DFT results

| formula | symmetry | case | theory | remark | result |
|---|---|---|---|---|---|
| wurtzite GaN | P6_3mc, #186 | Mg_{Ga}-Mg_{Ga}, lowest-energy configuration for each charge state | HSE06 | the pair may not be bound; not checked against measurements | lowest principal value of the elastic dipole (positive if it expands the crystal) (charge -2, Fermi level at the valence band top) 7.5 eV; middle principal value of the elastic dipole (positive if it expands the crystal) (charge -2, Fermi level at the valence band top) 7.7 eV; highest principal value of the elastic dipole (positive if it expands the crystal) (charge -2, Fermi level at the valence band top) 9.5 eV |
| amorphous In-Ga mixed oxide with a molar In-to-Ga ratio of 1:5 | - | O atom (bonded to 3 Ga; 3.17 Å from the defect) at interstitial H (charge -1; as a hydroxyl; nearest metals Ga at 2.4 Å, In at 2.6 Å, Ga at 2.7 Å, Ga at 2.9 Å and Ga at 2.9 Å) | r2SCAN | such values missed their lab check; a learned potential made the glass; metals trap two of the electrons, and in HSE06 such forms are almost never as stable as charge +1 | quadrupole coupling C_Q of ¹⁷O 6.99 MHz; field-gradient asymmetry η 0.31 |
| clean Si(001)-2×1, with its top two layers of Ge | - | band of the As-H stretch of AsH2 bonded to Ge (2 modes per cell) at the reacting site after the step AsH3(g) → AsH2* + H* (at the two atoms of one dimer (bare Ge and bare Ge)), cell area 2.4 nm² | r²SCAN+rVV10 | the product may have lower forms | mean length of the stretching bonds 1.525 Å; Cartesian force constant between the bond's two atoms (along the bond) 16.3 eV/Å² |
| Pca2₁ ZrO2 with 3.12% Be on cation sites, compensated by vacancies on 1.56% of O sites | - | polar-phase (111) in-plane lattice, ε_∥ = -2%, this phase in its lowest-energy epitaxial orientation, single quasirandom Zr31BeO63 supercell | LDA | not checked against measurements | calculated band gap (counting any defect levels) 3.5 eV |
| (101) surface of α-cristobalite SiO2 with 4.9 Q³ silanols/nm² | - | band of the antisymmetric N-C stretch of CH2 bonded to C and N (mixed with the rock of CH3 bonded to C; one mode per cell) at the reacting site after the step O-H* + SiMe3(NEt2) → O-SiMe2(NEt2)* + CH4, cell area 1.6 nm² | r²SCAN+rVV10 | the product may have lower forms | mean length of the stretching bonds 1.481 Å; Cartesian force constant between the bond's two atoms (along the bond) 16.3 eV/Å²; share of the named motion in the band 49 % |
| H-MoSTe/MoSe2 heterobilayer with AbA CaC stacking (top layer Te-Mo-S from the bottom up) | - | stacking listed bottom to top, anions in uppercase, layers strained to a common in-plane lattice constant | LDA | not checked against measurements | valence band maximum relative to the vacuum above -6.172 eV; conduction band minimum relative to the vacuum above -5.262 eV |
| Ru | P6_3/mmc, #194 | interstitial B paired with interstitial O, supercell, N_sites = 96 | RPBE on rescaled r²SCAN geometries | not checked against measurements; may not be converged with the cell's size | binding energy (of the most stable configuration found, positive if they attract) 0.051 eV |
| Os | P63/mmc | in tension along [2-1-10], other stresses relaxed | r2SCAN | - | distance between the Os-Os neighbours that the load stretches most (at 12.5% tensile strain) 3.080 Å; distance between the Os-Os neighbours that the load stretches most (at 13.8% tensile strain) 3.115 Å; distance between the Os-Os neighbours that the load stretches most (at 15% tensile strain) 3.149 Å |